Simulation summary

When potassium hexafluoromolybdate(III) (K3MoF6) (Fm-3m) is calculated with PBE, the average volume per atom is 19.1 Å³/atom.

When AuSiAs (Cc) is calculated with r2SCAN+rVV10, the magnetic moment is 0.00 μB per atom.